| formula | symmetry | theory | mean atomic volume [A^3/atom] |
|---|---|---|---|
| MgCd2Se3 | P63mc, hexagonal | rSCAN | 28.0 |